Calculated properties

LaIrCu (space group Imma, orthorhombic); r2SCAN+SOC; density of states within about 0.2 eV of the Fermi level: 0.465 states/eV per atom
ordered Zn4Al0.5Ga0.5 (space group C2/m, monoclinic), -1.5% (001) biaxial strain, out-of-plane dimension fixed; DFT (PBEsol); density of states within about 0.2 eV of the Fermi level: 0.285 states/eV per atom; mean in-plane stress, positive in tension: -3.156 GPa
NaAuS2 (space group C2/m), on the lattice of NaAuSe2; DFT (PBEsol); density of states within about 0.2 eV of the Fermi level: 0.097 states/eV per atom
NiCuAl (space group Imma), at 1.5 GPa; r2SCAN meta-GGA; density of states within about 0.2 eV of the Fermi level: 0.478 states/eV per atom
Sr2Au6In (space group Fm-3m, cubic); HSE12 (remark: doubtful); density of states within about 0.2 eV of the Fermi level: 0.171 states/eV per atom
NbRu2Cu3Al2 (space group P3m1, trigonal); DFT-LDA; density of states within about 0.2 eV of the Fermi level: 0.431 states/eV per atom
Nb2MoSe4Te2 (space group P3m1), -1.5% uniaxial strain along [1-100], other dimensions held; r2SCAN+rVV10; density of states within about 0.2 eV of the Fermi level: 0.746 states/eV per atom; energy relative to the unstrained cell: 2.708 meV/atom; uniaxial stress, positive in tension: -2.141 GPa
Ga2Al2N3As (space group Cm, monoclinic); DFT-LDA; density of states within about 0.2 eV of the Fermi level: 0.076 states/eV per atom
Ni3Ga (space group I4/mmm, tetragonal); AM05 (remark: doubtful: the average over energy may be far from the value at the Fermi level itself, and can even change the other way); density of states within about 0.2 eV of the Fermi level: 1.278 states/eV per atom
KNiCl3 (space group Pm-3m, cubic); DFT-LDA (remark: not the ground state; doubtful); density of states within about 0.2 eV of the Fermi level: 0.317 states/eV per atom
NpIr2Si2 (space group P4/nmm), +2.25% uniaxial strain along [001]; HSE06 hybrid DFT (remark: not the ground state); density of states within about 0.2 eV of the Fermi level: 0.511 states/eV per atom; spin polarisation near the Fermi level: 15.32 %; largest spin moment on one atom: 3.638 μB; energy relative to the unstrained cell: 5.621 meV/atom; uniaxial stress, positive in tension: 4.752 GPa
ordered Hf0.5Zr0.5ZnGa2 (space group I4/mmm, tetragonal), biaxially strained by +0.5% in the (110) plane; DFT (PBEsol); density of states within about 0.2 eV of the Fermi level: 0.261 states/eV per atom; energy relative to the unstrained cell: 0.570 meV/atom; mean in-plane stress, positive in tension: 1.204 GPa
PtNi7 (space group P-6m2), +2.4% biaxial strain in the (0001) plane; DFT-LDA; density of states within about 0.2 eV of the Fermi level: 2.026 states/eV per atom; spin polarisation near the Fermi level: -80.48 %; largest spin moment on one atom: 0.681 μB
PuRu (space group Pm-3m, cubic); DFT (PBEsol) (remark: doubtful); density of states within about 0.2 eV of the Fermi level: 2.481 states/eV per atom; mean Fermi velocity: 1.674 10⁵ m/s; spin polarisation near the Fermi level: 78.72 %; largest spin moment on one atom: 4.433 μB
ordered Nb0.8Ta0.2W (space group P4/mmm, tetragonal); WC; density of states within about 0.2 eV of the Fermi level: 0.665 states/eV per atom
Pd3Au2In2 (space group C2/m, monoclinic), keeping the Pd3Cu2In2 lattice; r2SCAN meta-GGA; density of states within about 0.2 eV of the Fermi level: 0.300 states/eV per atom